Ti(cyclo[CCHCHCHCHCH])(C6H6) adsorbed on Al-terminated γ-TiAl(110) | rev-vdW-DF2 | shortest interfacial Ti–Al bond, adsorbate Ti to surface Al: 2.79 Å | shortest bond from adsorbate Ti to surface Ti: 2.85 Å | shortest interfacial C–Al bond, adsorbate C to surface Al: 2.07 Å | d_max(Ti-C) within the adsorbate: 2.48 Å | longest intra-adsorbate C-C bond length: 1.45 Å
Ti(CH3CH(CH3)O) adsorbed on Al-terminated Al3Ti(110) | rev-vdW-DF2 | shortest interfacial Ti–Al bond, adsorbate Ti to surface Al: 2.66 Å | internal C-C bond length of the adsorbate: 1.52 Å | Ti-O bond length of the adsorbed species: 1.78 Å | C-O bond length of the adsorbed species: 1.42 Å